Ir₅Rh₃ (P4/mmm), single copper impurity atom
functional: r2SCAN
Cu solution enthalpy: 0.11 eV
heat of solution of copper at its solubility limit: 0.11 eV
volume change per Cu solute atom: -2.1 Å^3
enthalpy of solution at saturation relative to that from the pure element: 0.00 eV

TaNb2N3 (P-6m2), dilute Cu solute
functional: r2SCAN
Cu solution enthalpy: 2.41 eV
heat of solution of copper at its solubility limit: 2.41 eV
volume change per Cu solute atom: -2.5 Å^3
enthalpy of solution at saturation relative to that from the pure element: 0.00 eV

ZrTiC2 (R-3m), dilute Cu solute
functional: r2SCAN
Cu solution enthalpy: 1.46 eV
heat of solution of copper at its solubility limit: 1.46 eV
volume change per Cu solute atom: 9.7 Å^3
enthalpy of solution at saturation relative to that from the pure element: 0.00 eV

Hf₂NTi (Immm), single copper impurity atom
functional: r2SCAN
Cu solution enthalpy: 2.09 eV
heat of solution of copper at its solubility limit: 2.62 eV
volume change per Cu solute atom: -4.6 Å^3
enthalpy of solution at saturation relative to that from the pure element: 0.54 eV